Computed values

vdW-DF-cx gives tetragonal KO2 an O spin moment of 0.33 μB.
DFT-PBEsol gives tetragonal CsO2 (space group I4/mmm) an O spin moment of 0.31 μB.